DFT results

PET-MAD-S 1.6 (machine-learned potential) run on CaPt3Al2 (No. 191), neutral platinum vacancy, 36-atom cell, from the pure elements finished: defect formation enthalpy ΔH_f = 2.50 eV
optB88-vdW run on (100) BaZrIr surface (No. 129), 11.7 Å film finished: electronic DOS in a window of about ±0.2 eV centered on the Fermi energy = 1.196 states/eV per atom
PBEsol run on RbCuCl3 (No. 15), neutral hydrogen interstitial, 40-atom cell finished: maximum change in position of a host atom = 0.654 Å
PET-OMat-S (machine-learned potential) run on PdNiSn (P21/m) finished: incompressibility = 126 GPa
r2SCAN+SOC run on (001) AlBiS2 surface (No. 13), 11.8 Å film (remark: doubtful: it includes the strain energy of another functional's geometry) finished: surface formation energy = 0.35 J/m2
r2SCAN+D3(BJ) run on VSn3SSe7 (Cm), sheet, 2 layers finished: magnetization M = 0.07 μB per atom
HSE06 run on MgCd2HgTe4 (No. 82) finished: electron effective mass m* = 0.11 m_e
LDA run on Mn6Al11Tl (No. 38), middle pair (remark: not the ground state; doubtful: it includes the strain energy of another functional's geometry) finished: pair binding energy (negative = bound) = -0.151 eV
r²SCAN run on KRuO3 (No. 148) finished: lattice parameter a = 5.363 Å, lattice constant c = 17.26 Å
r²SCAN run on Cd3InAlO6 (No. 160), neutral oxygen vacancy (site 2 of 6), 33-atom cell, from the pure elements finished: defect formation enthalpy ΔH_f = 2.54 eV
r²SCAN run on Y3RhAg2Ga3 (P-62m) finished: crystallographic density D_x = 7.171 g/cc, mean distance to the closest neighbouring atom = 2.750 Å, lattice parameter a = 7.108 Å, lattice constant c = 4.204 Å, average distance from Ag to its 9 nearest neighbors = 2.956 Å
r²SCAN run on (010) In2AlBSb4 surface (No. 8), 10.7 Å film finished: mean distance to the closest neighbouring atom = 2.508 Å, height difference between the highest and lowest nuclei in the film = 9.770 Å, minimum distance between any two atoms = 2.256 Å
HSE06 run on Ga3AlN3As (No. 8), neutral nitrogen on the arsenic site, 32-atom cell finished: electronic DOS in a window of about ±0.4 eV centered on the Fermi energy = 0.030 states/eV per atom
HSE06 run on KAl2NbO6 (No. 15), neutral niobium vacancy, 40-atom cell finished: calculated widest DOS gap near the Fermi level E_F = 2.170 eV, calculated gap between the highest occupied and lowest unoccupied levels = 0.228 eV, total spin moment per cell = 5 μB, maximum atom-resolved spin moment = 0.943 μB
PBEsol run on chi-WCo3, lithium-on-cobalt substitution, 1 in 18 finished: electronic DOS in a window of about ±0.4 eV centered on the Fermi energy = 0.805 states/eV per atom, spin polarisation in the vicinity of the Fermi level = -3.80 %, total spin moment per cell = 2.671 μB, maximum atom-resolved spin moment = 0.354 μB
PET-OMat-S (machine-learned potential) run on Sr2Cu2In2Se5S (Cm) finished: S-wave velocity of the polycrystalline material = 1.616 km/s, Θ_D (elastic) = 186.9 K